Computed values

Compound; Symmetry; Theory; Remark; Magnetic moment per atom [Bohr magnetons per atom]
Ba3WO6; Fm-3m; HSE; -; 0.00
Bi3AsSe3; No. 11; r²SCAN; -; 0.00
BiGaS3; No. 14; r2SCAN+rVV10; -; 0.00
Ta2CoB2; P4/mbm; r²SCAN; the magnetic order is undecided; 0.00
Y4TaN5; No. 79; r²SCAN; -; 0.00
Cs3P2; No. 15; r2SCAN+rVV10; -; 0.20
CaTi16C8As7; No. 187; r²SCAN; -; 0.00
ordered MgTe0.75S0.25; No. 25; r²SCAN; -; 0.00
NaZnGe; No. 44; r²SCAN; -; 0.00
Cu2CoTeO6; I212121; r2SCAN+U; -; 0.00
Co23Rh24AgAs24; No. 6; r²SCAN; the magnetic order is undecided; 0.25
ZrZn8Ge3Si4P16; No. 82; r2SCANh; -; 0.00
Bi2InO6; No. 150; r²SCAN; -; 0.00
CuSn2Sb3; No. 9; r²SCAN; -; 0.00
Y4TiN5; Immm; r²SCAN; -; 0.00
SrSnO2; No. 11; rev-vdW-DF2; -; 0.00
Sr2CuIn3; No. 8; r2SCAN+rVV10; -; 0.00
In31VTe16S32; Cm; r2SCAN+rVV10; the magnetic order is undecided; 0.03
LiMo6S8; No. 148; r²SCAN; -; 0.00
Bi3OsTa12O36; No. 8; r²SCAN; the magnetic order is undecided; 0.10
Ba2PtSb2; No. 12; GGA-PBEsol; -; 0.00
Sr8BiZr7O24; No. 2; r2SCAN0; -; 0.03
Ag2CdSiTe2Se2; C2; r²SCAN; -; 0.00
LiZr2(AsO4)3; No. 167; r2SCAN+rVV10; -; 0.00